PBE0-D3(BJ) predicts that the gas-phase reaction BiH2(OH) → BiH2 + OH has a Bi-O internuclear distance to the outgoing ligand in the undissociated reactant of 2.073 angstrom, a Σ(Wiberg-Mayer bond orders) to the leaving ligand of 0.78, a relaxed bond force constant k_relaxed for the bond that dissociates of 271 N/m, a total Bader charge of the departing ligand in the reactant complex of -0.59 e and an unrelaxed electronic dissociation energy of 294 kJ/mol.